Simulation summary

formula  space group  system  theory  result
K2SrCd2Te4  C2/m  -2.4% isotropic strain within the (010) plane  HSE06  lattice constant a 17.17 Å; lattice constant b 4.683 Å; lattice constant c 8.522 Å; density 4.653 g/cm³; mean distance to the nearest neighbour 3.048 Å; shortest distance from Te to its first shell of neighbours 2.760 Å
Cu6V2S4TeSe3  Cm  +1% isotropic strain within the (001) plane  r²SCAN  lattice constant a 13.44 Å; lattice constant b 8.054 Å; lattice constant c 7.637 Å; density 4.761 g/cm³; mean distance to the nearest neighbour 2.281 Å; shortest distance from Se to its first shell of neighbours 2.337 Å